Calculated properties

1. Na₂AgTl₃S₆ (C2/m), +0.75% biaxial strain in the (001) plane: HSE06 calculated bandgap energy 1.01 eV
2. FeAl (Pm3̄m), +1.6% biaxial strain in the (111) plane, other dimensions held: EAM (force field) E(ε) − E(0) 4.046 meV atom⁻¹, mean in-plane stress (negative in compression) 2.854 GPa
3. Fe₄Ni₃ (I4/mmm), -2.4% uniaxial strain along [001]: r2SCAN strain averaged over the two transverse directions 0.931 %
4. Ti2SnP (P63/mmc): AM05 heat of formation -0.86 eV atom⁻¹
5. BaAg₂TlSe₄ (I4̄2m): HSE06 (remark: without LO-TO splitting) highest Γ-point phonon frequency 182 cm-1
6. RbAg2PS4 (I-42m): HSE06@PBE calculated minimum vertical band gap 2.778 eV
7. Fe5Pb (Cmmm): PET-OMat-S (machine-learned potential) K0 110 GPa
8. Ta2TiGe3C6 (P3m1): PBEsol volume per atom 12.8 Å^3/atom
9. Ba2RuPdZn (Imm2): vdW-DF2 (remark: doubtful: it includes the strain energy of another functional's geometry) heat of formation -0.36 eV atom⁻¹
10. Rh₈Ge (I4/mmm), +3% biaxial strain in the (110) plane, other dimensions held: HISS near-Fermi-level density of states (DOS, window half-width ≈ 0.2 eV) 0.868 states/eV per atom
11. In₅C₃N (P6₃mc), +1.5% biaxial strain in the (10-10) plane: r2SCAN unit-cell parameter c 25.72 Å, ρ 6.749 g/cm³, average nearest-neighbor distance 2.204 Å, shortest In nearest-neighbour distance 2.151 Å, maximum distance from In to its first-shell neighbors 2.507 Å, out-of-plane strain ε⊥ for the (101̄0) orientation -1.182 %
12. Zr5Si2C3 (R-3m), on the lattice of Zr5Ga2C3: r2SCAN second-order elastic constant C44 101.2 GPa, Poisson's ratio (Hill) 0.205, longitudinal wave speed cL in a polycrystal 6.966 km/s, transverse elastic wave velocity in the polycrystal 4.244 km/s, elastic Debye temperature θD 551.0 K
13. C₁₂H₄F₄Cl₂O₂ (P1̄): SOGGA calculated minimum vertical band gap 1.277 eV
14. MgLa₂SnO₆ (R3̄): PBEsol volume per atom 12.8 Å^3/atom
15. AuCuAs2O2Se2 (P-4m2): HSE06 near-Fermi-level density of states (DOS, window half-width ≈ 0.2 eV) 0.074 states/eV per atom
16. Zr₅PbSe₈ (C2/m): r²SCAN+rVV10 ⟨d⟩ from the Zr site to its 6 NNs 2.755 Å
17. Ti₂NbMoSe₈ (Cm): MS1 near-Fermi-level density of states (DOS, window half-width ≈ 0.4 eV) 0.439 states/eV per atom, spin polarization ratio near the Fermi energy 21.15 %, max. atomic spin moment ms 0.467 Bohr magnetons
18. defect chalcopyrite HgGa₂Se₄, +1% uniaxial strain along [001]: r2SCAN effective mass of electrons 0.14 mₑ
19. Hf₂ScN (R3m): PBEsol heat of formation -0.98 eV atom⁻¹
20. Zn3P2O8 (P-1), -0.75% uniaxial strain along [010]: PBEsol harmonic mean of the directional hole effective masses 1.725 mₑ, E(ε) − E(0) 0.135 meV atom⁻¹, uniaxial tensile stress (negative in compression) -0.520 GPa
21. LuMn₂Sn₂ (I4/mmm), -1.5% biaxial strain in the (100) plane: MACE-MPA-0 (machine-learned potential) (remark: not the ground state) volume per atom 20.1 Å^3/atom
22. Co₄AgTi₅ (P4/mmm): r2SCAN total magnetic moment per atom 0.48 Bohr magnetons per atom
23. Li₄YSc₃Te₈ (C2/m): r2SCAN effective mass of electrons 0.43 mₑ
24. Ag₂SbGaSe₄ (Fmm2): SevenNet-l3i5 (machine-learned potential) volume per atom 28.5 Å^3/atom